{"compound": "CoSi", "space_group": "P2_13, No. 198", "system": "unsupported 0.62-nm-thick nanosheet with (110) faces, made, 12 atomic layers, Si-terminated on both faces and cut 0.58 Å above the next Co/Si layer, with an ordered Cl adlayer of 3.7 atoms/nm² on the top face", "method": "PBEsol on rescaled r2SCAN geometries", "remark": "not checked against measurements", "surface binding energy per adsorbed Cl atom with respect to ½ Cl2 (negative if favourable, not ZPE-corrected) [eV]": -2.06}
{"compound": "NbP", "space_group": "I4_1md, No. 109", "system": "unsupported 1.09-nm-thick nanosheet with (112) faces, made, asymmetric slab of 10 atomic layers, ordered Cl adlayer (3.4 atoms/nm²) on the Nb-terminated top surface", "method": "RPBE on rescaled r2SCAN geometries", "remark": "not checked against measurements", "surface binding energy per adsorbed Cl atom with respect to ½ Cl2 (negative if favourable, not ZPE-corrected) [eV]": -2.82}
{"compound": "Rh", "space_group": "Fm-3m", "system": "free-standing 1.14 nm thick (100) film, 6 atomic layers, with 6.9 Cl atoms/nm² adsorbed in an ordered layer on the top face", "method": "PBEsol on rescaled r2SCAN geometries", "remark": "not checked against measurements", "surface binding energy per adsorbed Cl atom with respect to ½ Cl2 (negative if favourable, not ZPE-corrected) [eV]": -2.18}
{"compound": "Ru", "space_group": "P6_3/mmc, No. 194", "system": "unsupported 0.68-nm-thick nanosheet with (11-20) faces, made, thickness: 5 atomic layers, adsorbate: Cl (ordered, top side only), coverage: 5 atoms/nm²", "method": "DFT (r2SCAN)", "remark": "not checked against measurements; magnetic here, unlike the bulk, perhaps spuriously", "surface binding energy per adsorbed Cl atom with respect to ½ Cl2 (negative if favourable, not ZPE-corrected) [eV]": -2.63}